Simulation summary

| Formula | Space group | Case | Theory | Remark | Result |
|---|---|---|---|---|---|
| Mg₂Zr₂Cd | I4/mmm, No. 139 | - | HSE06 | - | calculated bandgap 0.00 eV |
| Cs2La2ZnCdS6 | Amm2 | - | PBEsol | - | incompressibility 25 GPa |
| PtN2O2 | R-3m | at 1 GPa | HSE06+D3 | without LO-TO splitting | highest Γ-point phonon frequency 2569 1/cm |
| GdAuF₆ | R3̄, No. 148 | - | r²SCAN | doubtful: it relaxed to a cell whose proportions differ from the given one's by over 8% | second-order elastic constant C33 52.19 GPa; second-order elastic constant C44 26.91 GPa; highest spin magnetic moment among all atomic sites 6.885 μ_B; Poisson's ratio (Hill) 0.203; longitudinal wave speed cL in a polycrystal 2.329 km/s; polycrystalline transverse sound velocity 1.423 km/s |
| Sc₂AlN₃ | Pmmm, No. 47 | - | PBEsol | - | heat of formation -1.74 eV/atom |
| Cd₂MgHg₂ZnS₆ | Cm, No. 8 | -3% biaxial strain in the (001) plane, other dimensions held | DD-RSH-CAM | - | calculated smallest valence-to-conduction band gap at the same k-point 2.442 eV |
| LaGaAl₃ | Fmm2, No. 42 | - | PBEsol+U | - | volume per atom 20.3 Å^3/atom |
| ScNb₂Mn₃ | P4/mmm, No. 123 | - | HSE12s | doubtful: the run may have ended in a false, metastable or unconverged electronic or spin state | net magnetic moment μ 0.59 μB per atom |